Computed values

## decomposition of surface-bound SiHN(CH3)2 to surface-bound N(CH3)2 and SiH on silicon-terminated NbSi2(10-12)
rev-vdW-DF2 results
remark: not checked against measurements
ΔEr (each adsorbed species calculated separately): -0.43 eV

## a-InGaZnO4 at a low density of 5.24 g/cm³, O atom (bonded to 2 In and 1 Ga at 1.89 to 2.18 Å), quenched sample no. 3, free of defects
HSE06 on r2SCAN geometries results
remark: such values missed their lab check; a learned potential made the glass
¹⁷O NMR quadrupolar coupling parameter C_Q: 4.92 MHz

## originally bare MgO(100) in which 5.7 O per nm² were replaced by 2 F apiece, reaction O(surface) + F2(g) → 2 F(surface) + 1/2 O2(g), in-plane supercell area: 1.41 nm2
r2SCAN+rVV10 results
remark: not checked against measurements; a rebuilt layer, which a real surface needn't reach
mean differential reaction energy over the range from zero to this coverage: -5.54 eV

## La-substituted anatase TiO2 with 2 La on the Ti sublattice and 1 vacancy on the O sublattice per 8 f.u., lowest-energy config. found, stress σ = 0, s.g. P1, ideal anatase axes a ≤ b
PBEsol on r2SCAN+rVV10 geometries results
remark: this method missed its lab check; the anatase cell is probably only metastable; the anatase cell is partly reconstructed
ε∞ along a: 5.20
ε∞ along b: 4.79
c-axis electronic dielectric constant: 4.89

## P at the (310)[001] Σ5 STGB of bcc Mo, interstitial site, solute coverage 6.37 atoms/nm²
r2SCAN + Landauer transport results
remark: this method missed its lab check on pure metals' clean boundaries; the solute changed the boundary's structure; may not be converged
ΔγGB (specific resistance change from the clean GB): 0.555 fΩ m²
RA: 1.22 fΩ m²
electron reflection coefficient R (mean): 60.0 %
Landauer conductance per unit area: 0.4909 ×10¹⁵ S/m²

## Ru (0001), bare, reaction RuCp2 → C10H9Ru* + H* (by C-H scission; RuCp2 = bis(cyclopentadienyl)ruthenium) at a full inhibitor layer of bis(dimethylamino)dimethylsilane (bound by SiMe2(NMe2)2 → SiC6H17N2* + ½ H2; 1.9 per nm²), 10 Pa gas pressure, 1.57 nm² cell
transition-state theory on r2SCAN+rVV10 results
remark: not checked against measurements; an unconfirmed saddle; the inhibitors move aside, over an unknown barrier; with estimated vibrations
Arrhenius activation energy referenced to the adsorbed state at 250 °C: 1.13 eV
log10 of the first-order pre-exponential factor for reaction of the adsorbed species in s⁻¹ at 250 °C: 12.1
base-10 logarithm of the unimolecular rate constant from the adsorbed state in s⁻¹ at 250 °C: 1.2
log10 of the backward rate constant (s⁻¹) at 250 °C: 6.3
log10 of the probability of reaction per gas-surface collision at 250 °C: -8.7

## Ge at an Ti site in a-Ti42C17N41, sample mean, one value per site
r²SCAN results
remark: not checked against measurements; a learned potential made the glass; some hops differ from the host atom's; sites were chosen for an easy hop of the host's atom
energy gained on bringing a Ti vacancy from far away to a neighbouring site: 0.71 eV

## CH3CH2C* on Si-terminated IrSi(011) (setting with b < a < c)
optB88-vdW//rev-vdW-DF2 results
remark: the same calculation in rev-vdW-DF2 missed its lab check
formation energy referenced to gas-phase CH4 and H2: 2.65 eV

## a shorted capacitor of tetragonal (P4mm) PbTiO3 (001) between Pt(001) electrodes, 13 cation planes thick, ending in TiO2, fcc Pt strained to fit the film, abrupt single-domain model
LDA on r2SCAN+rVV10 geometries results
remark: not checked against measurements; a band edge is near the Fermi level in r2SCAN+rVV10, so carriers may spill into the film
out-of-plane internal field E_int in the film (positive if parallel to the polarization): -2.1 MV/cm

## cubic rocksalt (B1) GaN with calcium and niobium substituting 4.17% and 2.08% of the cations, respectively, zero stress, one Ga45Ca2NbN48 special quasirandom structure (SQS)
HSE06 on r2SCAN+rVV10 geometries results
remark: the same calculation in r2SCAN+rVV10 missed its lab check
energy referenced to the wurtzite polymorph: 835.6 meV per formula unit

## alpha-quartz SiO2, C-C pair (C_Si–C_Si), charge +1, spin 1/2, about C1 symmetry, nucleus: O with 1 Si at 1.66 Å, with the most spin
HSE results
smallest-magnitude principal value of the ¹⁷O hyperfine tensor: 97.0 MHz
¹⁷O HFC principal value Aii (second largest in magnitude): 98.7 MHz
principal component of A(¹⁷O) with the largest absolute value: -309 MHz
core-polarization contribution to the ¹⁷O isotropic hyperfine coupling constant: 113 MHz

## freestanding (011)-oriented ZrO2 thin film 8 cation layers thick, cut from the ferroelectric orthorhombic Pca2_1 phase, polar c axis, 1×2 supercell, 1 OH⁻ adsorbed on the positive surface and as many H⁺ on the negative surface per 76 Å² cell
r2SCAN+rVV10 results
remark: not checked against measurements
vertical distance from cation layer 7 to cation layer 8, counted from the surface with positive bound charge: 1.548 Å

## zinc-blende AlAs [F-43m], vacancy of As, charge +3, atom: As with 4 Al at 2.39 to 2.51 Å, 4.1 Å from the defect
r²SCAN results
net Bader charge on As in the ground state: -1.99 e
As Bader charge variation ΔQ with respect to the perfect lattice: 0.00 e

## fcc Al, substitutional Fe (Fe_Al)
RPBE results
remark: the same calculation in PBEsol missed its lab check
relaxation volume ΔV_rel: -11.6 Å3
formation energy sensitivity to equibiaxial tensile strain in the (111) plane, ∂E_form/∂ε: 59 meV/%
dE_f/dε (uniaxial stress ∥ [100], tensile ε > 0): 16 meV/%

## InNi2Y2 [Cmmm, #65], at the r2SCAN equilibrium geometry, lattice constants ordered c < a < b
HSE results
average Fermi velocity: 6.94 ×10⁵ m/s

## Ir(111) slab with a p(2×2) array of O adatoms in threefold fcc positions (¼ monolayer), Ge atom (in GeH2; bonded to 2 H, and to 2 Ir of the surface) of reacted GeH4 (split into GeH2 (on Ir) and 2 × H (on Ir)), surface concentration Γ = 0.98 nm⁻²
r2SCAN ΔSCF on r2SCAN+rVV10 geometries results
remark: not checked against measurements; a 3p hole stands in for the 3d one; other products may be lower
ΔBE(Ge 3d5/2) vs. Ge bonded to 4 H in gas-phase GeH4, after adding the work function Φ of the adsorbate-free surface: -2.13 eV
Ge 3d5/2 BE shift due to initial-state effects, relative to Ge with bonds to 4 H in GeH4 vapor, with the adsorbate-free surface's WF added: 1.45 eV
relaxation contribution to the Ge 3d5/2 chemical shift relative to Ge bonded to 4 H in the free GeH4 molecule, after addition of the adsorbate-free substrate's work function: -3.58 eV

## clean amorphous HfO2 surface, reaction HfCl4 → HfCl3* + Cl* (dissociative adsorption), computational cell spanning 1.19 nm^2
r2SCAN+rVV10 results
remark: includes a rearrangement of the surface; one patch of a glass that a learned potential made
zero-point vibrational energy (ZPVE) correction to the adsorption energy prior to reaction: 0.03 eV

## tetragonal ZrO2:Te (P42/nmc, Te at 3.12% of cations), zero stress, one Zr31TeO64 special quasirandom structure (SQS)
r2SCAN+rVV10 results
average QTAIM atomic charge of Te: 2.51 e
average QTAIM atomic charge of Zr: 2.70 e
average QTAIM atomic charge of O: -1.34 e

## HfSiO4 [I41/amd], Ge on Hf's site, charge -1, spin 1/2, about C2v symmetry, nucleus: Si with 4 O at 1.62 to 1.63 Å, 3.5 Å from the atom with the most spin, mean of 2 alike
HSE results
remark: this charge is never the stable one; the isotropic part lacks core polarization
²⁹Si Fermi contact term: -19.9 MHz
anisotropic HF interaction constant b for ²⁹Si (defined by A∥ = a + 2b): -1.95 MHz

## CH2-bridged OSG (SiCOH) with CH2 at 25% of the bridging sites (modeled as Si32C16O48H32), one Ar atom, guest in the most stable position of one cell, its centre 3.32 Å from the nearest atom of the empty glass, nearest guest–host pair Ar–H at 3.33 Å
r2SCAN+rVV10 results
remark: not checked against measurements; the glass is a bond-switching model
insertion energy (from the gas phase, negative when bound): -0.22 eV
ZPE correction to the solution energy: 0.00 eV

## transition state in the aqueous cleavage of the Ge-S bond of GeH2(OH)-SGeH3 (a cluster model of GeS2) by H3PO4, 3 further explicit waters, etchant at 1 mol/L, direct path with no adduct; at this point: Ge-O forms, Ge-S breaks and 2 H transfers
B3LYP-D4/C-PCM results
Ge-S bond distance (bond to the leaving group): 2.769 Å
imag. freq. (abs. value): 987 cm⁻¹
forming Ge–O bond distance: 1.931 Å
attack angle relative to the bond to the leaving group: 173 deg

## bare Cu(111), reaction CH3O3S* → CH3O2S* + O* at a full inhibitor layer of methanesulfonic acid (bound by MeSO3H → CH3SO3* + ½ H2; 5.4 per nm²), 1.48 nm² cell
transition-state theory on r2SCAN+rVV10 results
remark: this method missed its lab check on layers' densities and losses; faster ways of decomposing weren't searched; other bonds change too; the initial surface has a lower form; the product can fall back, so it assumes a further step that takes 1 s; the products may lie far above their lowest places
log₁₀ of the net reaction rate per surface site (s⁻¹) at 150 °C, side reactions ignored: -8.3
log₁₀ of the net reaction rate per surface site (s⁻¹) at 250 °C, side reactions ignored: -6.7
log₁₀ of the net reaction rate per surface site (s⁻¹) at 350 °C, side reactions ignored: -5.7
log₁₀ of the net reaction rate per surface site (s⁻¹) at 450 °C, side reactions ignored: -4.9

## transition state for the gas-phase silylation reaction In(CH3)3 + SiH4 → In(SiH3)(CH3)2 + CH4, S = 0 pathway
ωB97X-D3(BJ) results
In-C distance (breaking bond): 2.38 Å
Mayer bond order for the In-C bond being cleaved: 0.55
H-Si distance (breaking bond): 1.86 Å
Mayer bond order for the H-Si bond being cleaved: 0.43
forming In–Si bond length: 2.82 Å
Mayer bond order of the incipient In···Si bond: 0.40

## Co(iPr-dad)2 adsorbed on Si-terminated CoSi2(111), iPr-dad: 1,4-diisopropyl-1,4-diazabutadiene
rev-vdW-DF2 results
max. C-C bond length (adsorbate): 1.53 Å
maximum Co–N bond distance in the adsorbate: 1.90 Å
maximum C–N bond distance in the adsorbate: 1.48 Å

## Ni(PF3)4 adsorbed on Ni/Si-terminated NiSi(010) (axes b < a < c)
RPBE//rev-vdW-DF2 results
remark: the same calculation in rev-vdW-DF2 missed its lab check; the surface itself rearranges
binding energy to the surface (negative if bound): -0.09 eV
formation energy relative to Ni(s), HF(g), PH3(g) and H2(g): -5.61 eV

## amorphous In-Ga-Zn-O (In:Ga:Zn = 5:1:6), O atom (bonded to 3 In and 1 Ga; to 2 In and 1 Ga without the defect; 2.97 Å from the defect) at an O vacancy holding two H (charge +2; as one H on metal and a hydroxyl; the missing O was bonded to 1 In, 1 Ga and 1 Zn; nearest metals Zn at 1.7 Å, Ga at 2.0 Å, In at 2.8 Å, Zn at 3.3 Å and Zn at 3.3 Å)
r²SCAN results
remark: not checked against measurements; a learned potential made the glass; without the cell's charged background, about 0.2 eV higher per unit of positive charge; with the core hole its sign may differ
initial-state contribution to the O 1s binding energy shift from the average over O atoms in the defect-free film: 0.06 eV
initial-state O 1s core-level binding energy shift relative to the same atom in the defect-free structure: 0.18 eV

## ionizing collision of an electron with a free GeHF2 molecule producing GeF2 + H⁺ + 2e
r2SCAN-D4//ωB97X-D3(BJ) results
remark: not checked against measurements
thermochemical threshold Eth(0 K): 14.76 eV

## a-Al2O3 with a surface OH coverage of 7.2 per nm², reaction O-H* + Mo(NMe2)4 → O-Mo(NMe2)3* + HNMe2 (Mo(NMe2)4 = tetrakis(dimethylamido)molybdenum) at a full inhibitor layer of bis(dimethylamino)dimethylsilane (bound by SiMe2(NMe2)2 + H* → SiC4H12N* + C2H7N; 1.8 per nm²), less one molecule per cell,, 1.11 nm² periodic slab model
optB88-vdW//r2SCAN+rVV10 results
remark: not checked against measurements; an unconfirmed saddle; one patch of a glass that a learned potential made; the slab has a lower form
transition-state energy relative to the separated reactants: -0.99 eV
inhibitor-induced shift in transition-state energy (inhibited minus uninhibited surface, each at its best site): 0.25 eV

## bare W(110), reaction MoCl5 → MoCl4* + Cl* at a full inhibitor layer of tris(dimethylamino)(methyl)silane (bound by SiMe(NMe2)3 → SiC5H15N2* + C2H6N*; 1.3 per nm²), 1.48 nm² cell, gas at 10 Pa
transition-state theory on rev-vdW-DF2//r2SCAN+rVV10 results
remark: not checked against measurements; the inhibitors move aside, over an unknown barrier; with estimated vibrations
Arrhenius activation energy referenced to the adsorbed state at 400 °C: 0.28 eV
base-10 logarithm of the unimolecular rate constant from the adsorbed state in s⁻¹ at 400 °C: 11.1
log10 of the backward rate constant (s⁻¹) at 400 °C: 11.8
log10 of the gross forward rate per site in s⁻¹ at 400 °C, not corrected for the reverse reaction: 4.1

## dissociation of adsorbed MoF5 into MoF4* and F* on Si-terminated Mo5Si3(110)
harmonic transition-state theory on optB88-vdW//rev-vdW-DF2 results
remark: the same calculation in rev-vdW-DF2 missed its lab check on barriers; it probably has a faster way to split
log10 kf(200 °C) in s⁻¹: 12.3
log10 kf(300 °C) in s⁻¹: 12.4
log10 kf(400 °C) in s⁻¹: 12.4
log10 of the backward rate constant in site⁻¹ s⁻¹ at 300 °C and unit coverages: 10.2
log10 of the reaction probability per gas-surface collision at 300 °C: 0.0

## amorphous Ga-Zn oxide (Ga:Zn = 1:2), Zn atom (neighbours O at 1.98, 2.03, 2.05, 2.12 and 2.27 Å; H at 1.72 Å; nearest metal Zn at 2.73 Å; 1.72 Å from the defect) at interstitial H (charge 0; as H on metal; nearest metals Zn at 1.7 Å, Ga at 1.9 Å, Ga at 2.7 Å, Zn at 2.9 Å and Ga at 2.9 Å)
r²SCAN results
remark: a learned potential made the glass; the structure isn't a minimum in HSE06; this form is never the stable one in HSE06
s-orbital spin population in the atom's PAW sphere: -0.008 electrons
on-site p spin magnetisation within the PAW radius: -0.001 electrons
nd↑ − nd↓ in the atom's PAW sphere: 0.071 electrons

## amorphous Ga-Zn oxide (Ga:Zn = 1:5), O atom (neighbours Zn at 1.87 Å (which has 2 O), Zn at 2.01 Å (4 O), Zn at 2.05 Å (4 O), Zn at 2.12 Å (4 O); 3.01 Å from the defect) at an O vacancy (charge +1; the missing O was bonded to 4 Zn; nearest metals Zn at 1.7 Å, Zn at 1.9 Å, Zn at 2.1 Å, Zn at 2.5 Å and Zn at 3.4 Å)
r²SCAN results
remark: a learned potential made the glass; this form is never the stable one in HSE06
s-orbital spin population in the atom's PAW sphere: 0.002 electrons
on-site p spin magnetisation within the PAW radius: 0.047 electrons